Q: What does r²SCAN+U give for Pt2TiO6 (P2_12_12)?
A: The r²SCAN+U fraction of the positive part of CTE(300 K) compensated by modes with γi < 0 is 0.00 % and the αV/3 (r2SCAN+U, full QHA, 300 K) is 5.1 ×10⁻⁶ K⁻¹.